Simulation summary

[DFT-r2SCAN] MnSe2O6 [P21/c]: calculated gap between filled and empty bands at the mesh's k-points, which can be wider than the band gap (0 if under 0.1 eV) = 1.80 eV
[PBE+U] K3Cr2Co2O8 (potassium chromium cobalt oxide) [Pmmn]: calculated gap between filled and empty bands at the mesh's k-points, which can be wider than the band gap (0 if under 0.1 eV) = 0.00 eV
[DFT-PBE] Zr-Mo-Co compound Zr2Mo3Co [P63/mmc]: calculated gap between filled and empty bands at the mesh's k-points, which can be wider than the band gap (0 if under 0.1 eV) = 0.00 eV
[DFT-r2SCAN] FeNi2TeO6 [R3]: calculated gap between filled and empty bands at the mesh's k-points, which can be wider than the band gap (0 if under 0.1 eV) = 0.00 eV
[PBE+U] Li4MnTe3O12 [P2]: calculated gap between filled and empty bands at the mesh's k-points, which can be wider than the band gap (0 if under 0.1 eV) = 0.71 eV
[DFT-r2SCAN] Ca4NiFe8O17 (calcium nickel iron oxide) [P1]: calculated gap between filled and empty bands at the mesh's k-points, which can be wider than the band gap (0 if under 0.1 eV) = 0.49 eV
[PBE+U] Cs3Mn2O4 (cesium manganese oxide) [Fddd]: calculated gap between filled and empty bands at the mesh's k-points, which can be wider than the band gap (0 if under 0.1 eV) = 0.00 eV
[PBE+U] SrPr2Mn3O9 (strontium praseodymium manganese oxide) [C2/c] (remark: 4f levels left out): calculated gap between filled and empty bands at the mesh's k-points, which can be wider than the band gap (0 if under 0.1 eV) = 0.00 eV